Formula	Space group	Case	Method	Debye temperature (elastic) [K]
CrMoAs4	P-6m2	1/1 SL	GGA-PBEsol	333.7
YCo2Ge	Cmcm	-	SevenNet-0 (machine-learned potential)	325.0
MnNbCo4	F-43m	1 + 1 superlattice	MACE-MPA-0 (machine-learned potential)	427.9
Pd2Pt2SiGe	P3m1	1 + 1 superlattice	PET-OMat-S (machine-learned potential)	275.6